Calculated properties

As measured, unstrained GaP (zincblende, F-43m) has a hole mass of 0.62 m_e. PBE predicts that zinc-blende GaP (F-43m) (+1.6% biaxial strain in the (001) plane, other dimensions held) has an orientationally averaged effective hole mass (harmonic average) of 0.198 m0, an energy difference ΔE with respect to the unstrained lattice of 5.997 meV atom⁻¹ and an average in-plane stress (tensile positive) of 2.684 GPa.

SCAN predicts that N2SiZn (P3m1) (at 3 GPa) has an orientationally averaged effective hole mass (harmonic average) of 0.741 m0.

Measurements on OZn (wurtzite, P63mc) find a hole mass of 0.59 m_e. WC predicts that OZn (F-43m) has an orientationally averaged effective hole mass (harmonic average) of 0.341 m0.

SCAN predicts that N2NaSb (R-3m) has an orientationally averaged effective hole mass (harmonic average) of 1.768 m0.

PBE+D3(BJ) predicts that HgNa2O2 (I4/mmm) (-4.5% biaxial strain in the (001) plane, other dimensions held) (remark: doubtful) has an orientationally averaged effective hole mass (harmonic average) of 1.788 m0.

PBEsol gives wurtzite BeS (P63mc) an orientationally averaged effective hole mass (harmonic average) of 0.572 m0.

WC predicts that zinc-blende AlP (F-43m) (at 4 GPa) has an orientationally averaged effective hole mass (harmonic average) of 0.355 m0.

PBEsol gives CuS2Sc (P3m1) (+0.8% uniaxial strain along [0001]) an orientationally averaged effective hole mass (harmonic average) of 0.403 m0, an energy difference ΔE with respect to the unstrained lattice of 0.403 meV atom⁻¹ and a uniaxial stress (+ tensile, − compressive) of 1.051 GPa.

When InP (F-43m) is measured, the hole mass is 0.64 m_e, the shear modulus is 33 GPa, the Young's modulus is 89 GPa, the C11 is 101.1 GPa (zincblende, 300 K) and the C12 is 57.6 GPa (single crystal, 298 K). PBEsol gives cubic InP (F-43m) an orientationally averaged effective hole mass (harmonic average) of 0.110 m0, a modulus of rigidity (Hill average) of 32.03 GPa, an isotropic Young's modulus in the Voigt–Reuss–Hill (VRH) scheme of 82.81 GPa, a single-crystal elastic constant C11 of 94.34 GPa and a single-crystal elastic constant C12 of 52.62 GPa.

PBE+D3(BJ) predicts that MgO2Zn (P4/mmm) (+1.5% shear strain between [001] and [100]) (remark: doubtful) has an orientationally averaged effective hole mass (harmonic average) of 0.756 m0.

PBEsol gives LiBePS4 (I-4) an orientationally averaged effective hole mass (harmonic average) of 1.136 m0, a modulus of rigidity (Hill average) of 19.97 GPa, an isotropic Young's modulus in the Voigt–Reuss–Hill (VRH) scheme of 50.92 GPa, a single-crystal elastic constant C11 of 64.57 GPa and a single-crystal elastic constant C12 of 16.38 GPa.

LAK predicts that AlIn3N4 (R-3m) (remark: doubtful) has an orientationally averaged effective hole mass (harmonic average) of 0.699 m0.